Simulation summary

an In vacancy with added 3 H near the interface of amorphous HfO2 on amorphous In3GaZn2O8 (3.2 Å into the amorphous In3GaZn2O8 from interface 1) was studied in DFT-HSE06 (remark: one site in one model; includes a wider rearrangement of the stack; a broken-symmetry spin state; not checked against measurements), where its total detachment energy of 3 H to free atoms at unchanged charge state +2 equals 13.31 eV and its total energy gain from adding 3 free H atoms, with the Fermi level at the top of the valence band of amorphous In3GaZn2O8 equals 13.31 eV.

Within one-shot HSE06 on r2SCAN+rVV10 orbitals and geometries, the 6-cation-layer unsupported (001) slab of anatase TiO2 (space group I41/amd) (2×2 supercell, 6 HF adsorbed on each surface per 57 Å² cell) (remark: this method missed its lab check; some molecules are loosely bound and turn easily; sensitive to the arrangement of H; the k-mesh can miss a band edge) is found to have a bulk-referenced ionization potential (average of the two surfaces) of 8.56 eV.

the gas-phase reaction Si(iPr)F3 → SiF3 + iPr was studied in a collision-limit estimate on PBE0-D3(BJ) (remark: not checked against measurements), where its upper bound on log10(k∞/s⁻¹) at 200 °C equals -21.4, its upper bound on log10(k∞/s⁻¹) at 300 °C equals -14.2 and its upper bound on log10(k∞/s⁻¹) at 400 °C equals -9.2.

Within r2SCAN+rVV10, the reaction B-C + H2O → B-OH + H-C of one molecule with one B-C bond in Si28B24N54C8H10 model of amorphous SiBCN with 8 at.% hydrogen (at one 1.55 Å bond picked as typical, with the attacked B bonded to 2 N and 1 C, and the leaving C to 2 B and 2 Si at angles of 99°, 111° and 118° to the bond, before the molecule comes) (remark: the glass is a bond-switching model) is found to have a Bader atomic charge Q of the attacked boron centre of 2.18 e and a QTAIM charge of the leaving C atom of -2.74 e.

Within DFT-HSE06, a niobium atom occupying a silicon lattice site (NbSi) in alpha-quartz silica (Δμ_i = 0 for all elements, relative to the elemental phases) (remark: a hybrid suits this metal reservoir poorly; not checked against measurements) is found to have a formation energy for E_F in the middle of the band gap of 1.84 eV, a most stable charge state with the Fermi level at midgap of 1 e, a formation energy in the +1 charge state with the Fermi level at the valence band maximum of -2.07 eV, a formation energy in the 0 charge state with the Fermi level at the valence band maximum of 2.64 eV and a formation energy in the -2 charge state with the Fermi level at the valence band maximum of 16.31 eV.

Within a mean-field microkinetic model on optB88-vdW//rev-vdW-DF2 (worse than guessing on published processes), thermal atomic layer deposition of Mo on Mo(110) from Mo(CO)6 and HCOOH, with Mo(CO)6 dosed first (doses: 10 Pa for 2 s then 100 Pa for 10 s, with 5 s purges) (remark: this model missed its lab check; the model has no sink for the precursor's carbon, so any that stays limits growth; saturation is unsure, as dense layers rebuild the surface; unlimited, CVD-like growth from an endless supply of gas, with solid C favoured) is found to have a net areal density of Mo atoms added per cycle at 200 °C of 490 atoms/nm², a net areal density of Mo atoms added per cycle at 300 °C of 90000 atoms/nm² and a net areal density of Mo atoms added per cycle at 400 °C of 86000 atoms/nm².

Within DFT-HSE06, orthorhombic TiAl2 [Cmmm, orthorhombic] (r²SCAN geometry, a < c < b setting) is found to have a ⟨v_F⟩ of 6.43 ×10⁵ m/s.

Within DFT-r2SCAN, the 11 O atoms (those within 4 Å of the defect) at an O vacancy (charge +2; the missing O was bonded to 1 In and 3 Zn; nearest metals Zn at 1.8 Å, Zn at 2.7 Å, In at 3.1 Å, Zn at 3.5 Å and Ga at 3.6 Å) in non-crystalline In–Ga–Zn oxide with [In]:[Ga]:[Zn] = 2:1:2 (remark: not checked against measurements; a learned potential made the glass; includes a lasting rearrangement of the glass; without the cell's charged background, about 0.2 eV higher per unit of positive charge) is found to have an average initial-state O 1s core-level binding energy shift relative to the same atoms in the defect-free structure of -0.28 eV.

Within r2SCAN+rVV10, wurtzite GaN with Zn on 8.33% of the cation sites and Ti on 8.33% of the cation sites ((0001) film at +2% biaxial strain, one quasi-random Ga40Zn4Ti4N48 cell) (remark: not checked against measurements) is found to have a c-axis longitudinal speed of sound under open-circuit conditions of 7.56 km/s.

Within optB88-vdW//rev-vdW-DF2, the surface reaction Al(N(CH3)2)Br(ads) → Al(N(CH3)2)(ads) + Br(ads) on Al3Ti(110) with Al termination (remark: this method puts whole depositions too far uphill) is found to have a reaction energy for separately adsorbed reactants and products of 0.87 eV.

Within DFT-r2SCAN, a Ga atom (bonded to 5 O; 3.97 Å from the defect) at an O vacancy holding two H (charge 0; as two H on metals; the missing O was bonded to 4 Ga; nearest metals Ga at 1.8 Å, Ga at 2.1 Å, Ga at 2.2 Å, Ga at 2.3 Å and Ga at 3.2 Å) in non-crystalline Ga2O3 (remark: such values missed their lab check; a learned potential made the glass) is found to have a C_Q (e²qQ/h) of ⁷¹Ga of 14.9 MHz and a quadrupolar asymmetry parameter η_Q of 0.63.

Si-terminated tetragonal MoSi2(112) with subsurface interstitial F (F coverage 4.8 atoms/nm² (4 per cell), most weakly bound atom at its most stable site 2.15–4.3 Å below the surface, the rest staying adsorbed) was studied in rev-vdW-DF2 (remark: metastable, as a structure with a displaced host atom lies lower), where its vertical offset of F above the highest atoms of the clean substrate equals -5.00 angstrom, its shortest F–Si distance equals 1.81 angstrom, its shortest F–Mo distance equals 2.14 angstrom, its d(F–F) to the nearest other atom of the adlayer equals 7.15 angstrom and its QTAIM charge of F equals -0.92 e.